Computed values

With DFT (r2SCAN), we obtain for hcp Y (P63/mmc) (remark: doubtful: the k-mesh, or the interpolation on it, may be too coarse) a near-Fermi-level density of states (DOS, window half-width ≈ 0.2 eV) of 1.765 states/eV per atom. With PW91, we obtain for hexagonal CaIn2 (P63/mmc) a near-Fermi-level density of states (DOS, window half-width ≈ 0.2 eV) of 0.166 states/eV per atom.